formula, symmetry, case, method, surface energy [J/m2]
TiTa2W2Mo4(1 0 0) surface, #12, slab thickness = 12.8 Å, PET-MAD-S 1.6 (machine-learned potential), 3.35